Computed values

With TASK on r2SCAN geometries, we obtain for the intrinsic stacking fault (ISF) on (111) in BeTe in No. 216 (periodic images 46 Å apart) (remark: not checked against measurements; a shift away from the gap comes only from the repetition) a calculated decrease in band gap of -0.018 eV, a ΔE$_v$ relative to the perfect crystal of 0.017 eV and a conduction-band-edge shift with respect to the defect-free crystal, ΔE$_{CBM}$ of 0.035 eV.